Simulation summary

tetragonal Cs₂PbCl₂At₂ (I4/mmm), under an applied pressure of 6 GPa
functional: DFT (PBEsol)
remark: without LO-TO splitting
highest zone-center phonon: 246 cm-1